Simulation summary

Q: What does RPBE//r2SCAN+rVV10 give for the etch step (*O)SiF3 + HF(g) → *OH + SiF4(g) (HF breaking the last Si-O back bond, with a neighbouring group of the surface as the proton's relay; once the site has reacted with 2 HF) on amorphous SiO2 with 4.1 OH per nm² (at a site where one Si atom starts bonded to F at 1.56, F at 1.57, F at 1.57, O at 1.60 Å, 1.45 nm² cell) (remark: r2SCAN+rVV10 missed its lab check on barriers; a lower path may exist; one patch of a glass that a learned potential made; one site of one small amorphous model; the surface is metastable, as it has a lower form)?
A: The Ea from the adsorbed state is 0.99 eV, the ETS relative to the separated reactants is 0.76 eV and the reverse reaction barrier with the products still adsorbed is 0.99 eV.

Q: What does r2SCAN+rVV10 give for the reaction Cl* + Si2H6 → SiH3* + SiH3Cl on Si(100)-(2×1), with one Cl on each dimer atom (1.18 nm² cell) (remark: this method missed its lab check on barriers; a higher saddle may lie on the way; a lower, reacted state exists; the saddle covers only part of the step)?
A: The activation barrier relative to the adsorbed state is 2.37 eV.